Crystal; Space group; Functional; Remark; Highest optical phonon frequency at Γ [cm^-1]
ZrV2C3; I4/mmm, tetragonal; DFT-r2SCAN; without LO-TO splitting; 720
WRe; Pm-3m, cubic; DFT-PBEsol; without LO-TO splitting; 93